According to DFT (r2SCAN), RaAg2Au4 in P-1 has a ΔHf of -0.35 eV/atom. According to DFT (r2SCAN), TiAg4 in I4/m, no. 87 has a ΔHf of 0.05 eV/atom. At the r2SCAN+rVV10 level, MoCuAsS in R3m shows a ΔHf of -0.38 eV/atom. According to r2SCAN+U, CoF2 in Pbcn, no. 60 has a ΔHf of -2.35 eV/atom. In the lab, CoF2 (P42/mnm) shows a formation enthalpy of -692 kJ/mol, or -2.391 eV/atom (single crystal, 298 K). According to DFT (r2SCAN), Ba2CoS3 in Pnma, no. 62 has a ΔHf of -1.79 eV/atom. According to DFT (r2SCAN), ZnIn2S4 in I-4, no. 82 has a ΔHf of -0.82 eV/atom. At the r2SCAN+rVV10 level, ScCr3As3 in R3m shows a ΔHf of -0.55 eV/atom. According to DFT (r2SCAN), Ti3Ag2Ge3 in P4/mmm has a ΔHf of -0.16 eV/atom. At the r2SCAN+U+rVV10 level, Mg4Co8Si16O39ClF9 in P1 shows a ΔHf of -2.79 eV/atom. At the DFT (r2SCAN) level, CaYMgNbO6 in P21, no. 4 shows a ΔHf of -3.34 eV/atom. According to DFT (r2SCAN), TiTaNb2C4 in R-3m has a ΔHf of -0.75 eV/atom. At the r2SCAN+U level, Fe2WO6 in Cmc21, no. 36 shows a ΔHf of -1.83 eV/atom.